Simulation summary

[PET-MAD-S 1.6 (machine-learned potential)] PtNiAs4 [P2_1/c, No. 14], point defect Sn_As (next to 1 As, 2 Ni and 1 Pt), site fraction 1/16: substitutional energy = 0.5 eV